crystal & symmetry & case & theory & remark & ΔE$_{sub}$ [eV] \\
\hline
β-Ga2Se3 & Cc & Cd substituting for Ga (site 2 of 2), 1 in 20 & SevenNet-l3i5 (machine-learned potential) & - & 0.62 \\
α-arsenic triselenide & - & Hg substituting for As (site 1 of 2), 1 in 16 & r²SCAN+D3(BJ) & - & 1.10 \\
InGa$_2$TeSe$_2$ & P3m1 & P substituting for Te (site 2 of 2), 1 in 8 & r2SCAN & doubtful: it includes the strain energy of another functional's geometry & 1.05 \\
sodium tungstate & I4$_1$/amd & Ta substituting for W, 1 in 4 & LDA & doubtful: it includes the strain energy of another functional's geometry & 1.07 \\
TaIrSi & Pnma & Zr substituting for Ta, 1 in 8 & MACE-MPA-0 (machine-learned potential) & - & -1.03 \\
Ba2AuSn3 & Fmmm & Pd substituting for Au, 1 in 4 & PET-OMAD-S (machine-learned potential) & - & -0.14 \\
RaCdSbF & P4/nmm & Sn substituting for Sb, 1 in 8 & r²SCAN+rVV10+SOC & - & 0.91 \\
Ga$_2$Ti$_2$O$_7$ & P2$_1$/c & Al substituting for Ga, 1 in 8 & HSE06 & - & -2.86 \\
InGa3TeSe3 & P3m1 & Cl substituting for Se (site 2 of 3), 1 in 12 & BEEF-vdW & doubtful: it includes the strain energy of another functional's geometry & 0.41 \\
Hf$_2$ZrSe$_2$Te$_4$ & P3m1 & P substituting for Se (next to 3 Zr), 1 in 8 & r²SCAN+D3(BJ) & - & 1.57 \\
NaTaN$_2$ & I-42d & Si substituting for N, 1 in 16 & PBEsol & - & 4.72 \\
Nb3S4 & P63/m & Ru substituting for Nb, 1 in 12 & PBEsol & - & 2.29 \\